Simulation summary

| Crystal | Space group | Functional | Result |
|---|---|---|---|
| In16Se7S16F | Pm | HSEsol | calculated band-gap energy (incl. SOC) 2.26 eV; ρ 4.06 g/cc; energy relative to competing phases 69 meV/atom |
| MgPb2CaTe2O12 | I4_1md | HSE | calculated band-gap energy (incl. SOC) 1.86 eV |
| Rh16B16SO47 | P1 | B3LYP | calculated band-gap energy (incl. SOC) 2.51 eV; ρ 5.77 g/cc; energy relative to competing phases 42 meV/atom |
| FeNi7Ge8Te8O48 | P-3 | r²SCAN+U | calculated band-gap energy (incl. SOC) 1.38 eV |
| V4CdMg3F16 | Cmm2 | r²SCAN+U | calculated band-gap energy (incl. SOC) 1.39 eV |
| HfPd5Mg6Br36 | P321 | HSE | calculated band-gap energy (incl. SOC) 1.89 eV |
| AgAu2Sc6Ga3O15 | P-6m2 | HSE | calculated band-gap energy (incl. SOC) 2.50 eV |
| Ti5PdSi12O36 | C2 | r²SCANh | calculated band-gap energy (incl. SOC) 3.22 eV; ρ 3.37 g/cc; energy relative to competing phases 46 meV/atom |
| Ag15Ge2P15N32 | P1 | r²SCANh | calculated band-gap energy (incl. SOC) 2.75 eV; ρ 6.25 g/cc; energy relative to competing phases 135 meV/atom |
| Mo14V14O76Te | R3 | HSE | calculated band-gap energy (incl. SOC) 1.06 eV |
| Zn10LiCs8AsS16 | P1 | HSE | calculated band-gap energy (incl. SOC) 3.05 eV |
| PdHf15O32 | P1 | HSE | calculated band-gap energy (incl. SOC) 3.27 eV |
| OsMg19S20 | Pmmm | HSE | calculated band-gap energy (incl. SOC) 1.72 eV |
| Ta7MnGd8O32 | C2 | HSE | calculated band-gap energy (incl. SOC) 2.17 eV |
| Be3Cd2Se4S | P1 | HSE | calculated band-gap energy (incl. SOC) 3.16 eV |
| NbGaSi22O48 | P1 | HSE | calculated band-gap energy (incl. SOC) 5.83 eV |
| RuC53 | F-43m | HSE | calculated band-gap energy (incl. SOC) 3.79 eV; ρ 3.91 g/cc; energy relative to competing phases 235 meV/atom |
| TlLu3V4O16 | P-4m2 | HSE | calculated band-gap energy (incl. SOC) 3.70 eV |
| TaTi4Cu3O12 | P6_3/mcm | HSE | calculated band-gap energy (incl. SOC) 2.39 eV |
| Al10Zn4CaTe20 | I-4 | HSE | calculated band-gap energy (incl. SOC) 2.36 eV; ρ 4.62 g/cc; energy relative to competing phases 23 meV/atom |
| Ti16Ge7OsO48 | P222 | HSE | calculated band-gap energy (incl. SOC) 2.36 eV; ρ 2.61 g/cc; energy relative to competing phases 87 meV/atom |
| ordered In0.0625Ga0.9375As | P3m1 | HSE | calculated band-gap energy (incl. SOC) 1.09 eV |
| HgSn15S16 | Cmc21 | HSE | calculated band-gap energy (incl. SOC) 1.33 eV |
| Mg7CdO8 | P4/mmm | HSE | calculated band-gap energy (incl. SOC) 3.35 eV; ρ 4.30 g/cc; energy relative to competing phases 67 meV/atom |